Computed values

O interstitial at the asymmetric 22° (10 -9 -1 7)/(5 -11 6 7) grain boundary in hcp Ru (site ranked 11 of 136 from the most stable by a learned potential, 0.84 solute atoms per nm²) was studied in r²SCAN (remark: the solute changed the boundary's structure), where its shortest O-Ru distance equals 1.94 Å, its Bader charge of the O solute equals -0.98 e and its Voronoi volume of the O solute equals 11.9 Å³.